Within r²SCAN+rVV10, a surface Zn atom (bonded to 3 O, and to O of the adsorbate; 1.6 Å below the adsorbate-free surface's top heavy atom) beside intact adsorbed EtOH on pristine surface of amorphous InGaZnO$_4$ (θ = 0.86 nm⁻²) (remark: one small patch, and a learned potential made the glass) is found to have a d$_{min}$(Zn–O) of 1.90 angstrom, a max. Zn-O bond distance of 2.03 angstrom and a substrate–adsorbate bond distance d(Zn–O) of 2.01 angstrom.
a substrate-free ZrO$_2$ film with a thickness of 8 cation layers, cut parallel to the (110) plane of the polar Pca21 crystal (polar axis [001], HF-covered surfaces (1 HF/37 Å² each)) was studied in one-shot HSE06 on r²SCAN+rVV10 orbitals and geometries (remark: not checked against measurements; sensitive to the arrangement of H; the k-mesh can miss a band edge), where its E$_{ea}$ relative to the bulk conduction-band edge (mean of both sides) equals 2.67 eV.
the first transition state in the aqueous cleavage of the Si-O bond of Si(OH)3-OH by H3PO4 with H3O⁺ (3 further explicit waters, etchant at 1 mol/L, its parts already together, associative path; at this point: Si-O forms) was studied in B3LYP-D4/C-PCM, where its Si–O distance to the leaving group equals 1.730 angstrom, its imaginary frequency (absolute value) equals 146 1/cm, its Si-O distance (forming bond) equals 2.327 angstrom and its entering group–reaction centre–leaving group angle equals 175 °.
Within transition-state theory on rev-vdW-DF2//r²SCAN+rVV10, the reaction O-H* + TiCl4 → O-TiCl3* + HCl at a full inhibitor layer of aniline (bound by aniline + OH* → C6H6N* + H2O; 2.7 per nm²), less one molecule per cell, on amorphous TiO$_2$ surface bearing 4.1 OH groups per nm² (1.46 nm² surface unit cell, gas-phase pressure of 10 Pa) (remark: not checked against measurements; one patch of a glass that a learned potential made; with estimated vibrations) is found to have an Arrhenius activation energy of the surface reaction starting from the adsorbed state at 250 °C of 0.83 eV, a log10 of the first-order rate constant for reaction of the adsorbed species, in s⁻¹, at 250 °C of 5.1, a log10 k$_r$ (reverse reaction, k$_r$ in s⁻¹) at 250 °C of 11.5, an E$_a$,des of the gaseous product at 250 °C (Arrhenius) of 0.25 eV, a common logarithm of k$_{des}$ in s⁻¹ for the volatile product at 250 °C of 12.8 and a log10 of the reaction probability at 250 °C of 0.0.
lithium- and scandium-codoped wurtzite ZnO, with 25% and 25% of cation sites occupied, respectively (0 GPa, Zn$_{24}$Li$_{12}$Sc$_{12}$O$_{48}$ quasirandom supercell, single configuration, one polar domain) was studied in PBEsol (remark: the same calculation in r2SCAN+rVV10 missed its lab check; uncertain, as one strain is very soft), where its d33 equals 106.6 pm/V, its d31 equals -43.3 pm/V and its d15 equals -5.7 pm/V.
Within HSE06, an In atom (bonded to 6 O at 2.09 to 2.48 Å; 3.6 Å into the amorphous InGaZn4O7 from the interface) in a stack of amorphous InGaZn$_4$O$_7$ capped with amorphous Al$_2$O$_3$ (remark: one small model of the interface) is found to have an In IAO charge (ground state) of 1.13 e.
Within r²SCAN+rVV10, a regular Si-Si bond site in the near-interface region of Si(001) with a nitrided SiO$_2$ dielectric (1.2 Å into the Si from interface 1, total charge 0, reaction: Si-Si + HF → Si-F + H-Si) (remark: one path at one site in one model; not checked against measurements) is found to have an energy change from the isolated neutral site and gaseous HF to the initial state of -0.56 eV, an energy at the top of the minimum-energy path relative to the unreacted neutral site and isolated HF of 0.93 eV and a final-state energy relative to the isolated neutral site and gas-phase HF of -0.82 eV.
Within TASK on r²SCAN+rVV10 geometries, a shorted capacitor of polar (Pca21) Hf0.5Zr0.5O2 (001) between N-ended MoN(0001) electrodes (8 cation planes thick, ordered alloy, NiAs-type MoN strained to fit the film, abrupt single-domain model, polarization counted from cubic fluorite) (remark: the same calculation in r2SCAN+rVV10 missed its lab check; the electrode is strained by up to 8.1%; an electrode reconstructed; includes any change in the interface's bonding) is found to have a Φ$_n$(P away from electrode) − Φ$_n$(P toward electrode) of -0.43 eV.
Within r²SCAN+rVV10, the reaction Zn-O + H2O → Zn-OH + H-O of one molecule with one Zn-O bond in Zn$_2$SiO$_4$ (amorphous) (one typical reaction site, bond length 1.96 Å, first shell of the attacked Zn: 4 O, of the leaving O: 1 Si and 2 Zn at 113° and 121° to the bond) (remark: barely checked against measurements; a learned potential made the glass; other bonds change too; probably about 0.2 eV too low, to judge by coupled cluster on molecules; the search is unsure in glasses with a metal) is found to have a TS energy (relative to the isolated molecule and bare glass) of 0.69 eV and an energy barrier relative to the most stable pre-reaction complex at the bond of 1.10 eV.
the gas-phase DEA reaction CHI$_2$ + e⁻ → CHI⁻ + I was studied in B2GP-PLYP-D3(BJ)//ωB97X-D3(BJ) (remark: not checked against measurements), where its 0 K thermochemical limit for the reaction equals 0.84 eV.
The (0001) intrinsic stacking fault with ...ABABCACA... stacking in AlN (space group P6$_3$mc, no. 186) was studied in PBEsol on r²SCAN geometries, where its planar fault energy equals 196 mJ/m².
layered hexagonal (held flat) GaN with Sr on 8.33% of the cation sites and Ti on 8.33% of the cation sites (stress-free, one quasi-random Ga40Sr4Ti4N48 cell) was studied in r2SCAN (remark: not checked against measurements), where its ΔE vs. wurtzite (B4) equals 402.4 meV per formula unit.
A surface Co atom (bonded to 7 Si, and to C of the adsorbate; 0.5 Å below the adsorbate-free surface's top heavy atom) beside intact adsorbed acetylacetone (enol) on uncovered (111) face of CoSi$_2$ with a terminal silicon–cobalt–silicon trilayer (θ = 0.91 nm⁻²) was studied in PBEsol ΔSCF on r²SCAN+rVV10 geometries (remark: its lab check passed, but had no case like this; its calibration, in a metal, may not carry over), where its cobalt 2p3/2 electron binding energy below the Fermi level after calibration against a single experimental peak equals 778.59 eV.
dissociative ionization of gaseous Ru(C$_2$H$_4$)(CO)$_2$ to Ru(C$_2$H$_4$)(CO)⁺ + CO + 2e⁻ by electron impact was studied in r²SCAN-D4//ωB97X-D3(BJ) (remark: not checked against measurements), where its 0 K thermochemical limit for the reaction equals 9.18 eV.
Within r2SCAN, the point defect Mg$_\text{i}$ in diamond (C) (at the global minimum of its migration energy profile) (remark: this method missed its lab check) is found to have an isotropic elastic dipole in charge state +2 with the Fermi level at the VBM (positive for lattice expansion) of 41.1 eV.
An In atom (neighbours O at 2.10, 2.16, 2.17, 2.19 and 2.22 Å; nearest metal Zn at 2.94 Å; 4.79 Å from the defect) at an O vacancy (charge +1; the missing O was bonded to 3 In and 1 Ga; nearest metals In at 1.6 Å, Ga at 2.0 Å, In at 2.5 Å, In at 2.7 Å and Zn at 3.3 Å) in amorphous indium gallium zinc oxide with an atomic ratio of In:Ga:Zn = 3:2:1 was studied in LAK on r²SCAN geometries (remark: not checked against measurements; a learned potential made the glass; it may ionize in a larger cell; the isotropic part lacks core polarization; this form is never the stable one in HSE06), where its ¹¹⁵In Fermi contact hyperfine coupling equals 262 MHz, its smallest-magnitude principal value of the ¹¹⁵In hyperfine tensor equals 260 MHz, its ¹¹⁵In A-tensor principal value (middle by absolute value) equals 262 MHz and its largest-magnitude principal value of the ¹¹⁵In hyperfine tensor equals 263 MHz.
Within rev-vdW-DF2, a layer of adsorbed N atoms on Si/Ti-terminated C54 TiSi$_2$(131) (lattice parameters a < b < c) (slab cell with a surface area of 1.11 nm²) (remark: not checked against measurements; lies above a mixture of thinner and denser layers in rev-vdW-DF2) is found to have a ΔE$_f$ per adsorbate at 5.4 nm^-2 vs. N$_2$(g), mean of -1.27 eV.
Within HISS, chlorine substituting for oxygen in amorphous indium gallium zinc oxide (In:Ga:Zn = 2:3:1) (on a fourfold O site with Ga (1.87, 2.04 Å) and In (2.26, 2.41 Å) neighbors in the pristine host, Fermi energy at the conduction band edge, with respect to ½Cl$_2$ and ½O$_2$) (remark: a learned potential made the glass; not checked against measurements; one site in one model; may include the glass's own relaxation) is found to have a defect formation energy, q = +1 of 2.47 eV and a defect formation energy, q = -1 of 3.55 eV.
Within LAK on r²SCAN geometries, an O atom (bonded to 4 Zn; 3.06 Å from the defect) at an O vacancy (charge 0; the missing O was bonded to 1 Ga and 2 Zn; nearest metals Zn at 1.5 Å, Ga at 1.6 Å, Zn at 1.8 Å, Zn at 3.4 Å and In at 3.6 Å) in amorphous indium gallium zinc oxide with an atomic ratio of In:Ga:Zn = 1:1:4 (remark: such values missed their lab check; a learned potential made the glass) is found to have a C_Q (e²qQ/h) of ¹⁷O of -1.56 MHz.
the gas-phase reaction Y(NEtMe)3 + H2O → Y(NEtMe)2(OH) + HNEtMe was studied in ωB97M-V (remark: not checked against measurements; the saddle lies below the separated products; the reactants first form a complex; the barrier from the reactants' complex may be much higher), where its one-step barrier height in enthalpy at 298 K with respect to the free reactants equals -89.1 kJ/mol, its single-step activation free energy from separated reactants at 298 K and 1 bar equals -47 kJ/mol, its single-step activation free energy from separated reactants at 500 K and 1 bar equals -16 kJ/mol, its single-step activation free energy from separated reactants at 700 K and 1 bar equals 14 kJ/mol and its ΔS‡ (298 K, 1 bar), one step, relative to separated reactants equals -143 J/(mol K).
An O vacancy (charge +1; the missing O was bonded to 2 In and 1 Ga; nearest metals Ga at 2.0 Å, In at 2.1 Å, In at 2.2 Å, Ga at 3.7 Å and In at 3.7 Å) in amorphous In-Ga oxide (In:Ga = 1:1) was studied in r2SCAN (remark: not checked against measurements; a learned potential made the glass; this form is never the stable one in HSE06), where its square root of the second central moment of the full EPR spectrum due to In, Ga and H hyperfine interactions equals 116.8 mT, its square root of the second central moment of the full EPR spectrum due to In, Ga and H hyperfine interactions without the nucleus contributing most equals 64.3 mT and its spin delocalization (participation ratio, fraction of the ~180-atom cell) equals 0.071.
Within transition-state theory on optB88-vdW//r²SCAN+rVV10, the reaction CoCp(CO)2 → Co(C5H5)(CO)* + CO (CoCp(CO)2 = dicarbonyl(cyclopentadienyl)cobalt) at a full inhibitor layer of bis(dimethylamino)dimethylsilane (bound by SiMe2(NMe2)2 + H* → SiC4H12N* + C2H7N; 0.7 per nm²) on amorphous SiO$_2$ with a methylated surface, used as a model of SiOCH, having 2.8 Si-CH$_3$ and 1.4 OH per square nanometer (1.45 nm² surface unit cell, gas-phase pressure of 10 Pa) (remark: not checked against measurements; one patch of a glass that a learned potential made; the slab may have a lower form; with estimated vibrations) is found to have a log10 of the site-normalised net rate (s⁻¹) at 150 °C, parallel reactions not considered of -21.5, a log10 of the site-normalised net rate (s⁻¹) at 250 °C, parallel reactions not considered of -17.5 and a log10 of the site-normalised net rate (s⁻¹) at 350 °C, parallel reactions not considered of -14.8.
Within r²SCAN+rVV10, the reaction Si-O + HF → Si-F + H-O of one molecule with one Si-O bond in phosphosilicate glass with one P to eight Si (modelled as Si32P4O74) (at one 1.63 Å bond picked for a low transition state, with the attacked Si bonded to 4 O, and the leaving O to 2 Si at an angle of 127° to the bond, with the molecule beside it, before it reacts) (remark: the glass is a bond-switching model) is found to have a Bader charge on the attacked Si atom of 3.27 e, a Bader charge q(O) of the leaving atom of -1.62 e, a QTAIM charge of the molecule's F atom of -0.78 e and an AIM charge on the hydrogen atom being transferred of 0.75 e.
Within LAK on r²SCAN geometries, an O atom (bonded to 3 In and 2 Zn; to 2 In and 2 Zn without the defect; 3.83 Å from the defect) at an O vacancy (charge +2; the missing O was bonded to 3 In and 1 Zn; nearest metals Zn at 2.1 Å, In at 2.2 Å, In at 2.5 Å, In at 2.7 Å and Zn at 3.4 Å) in amorphous In-Zn oxide (In:Zn = 1:1) (remark: such values missed their lab check; a learned potential made the glass) is found to have a C_Q (e²qQ/h) of ¹⁷O of -2.49 MHz.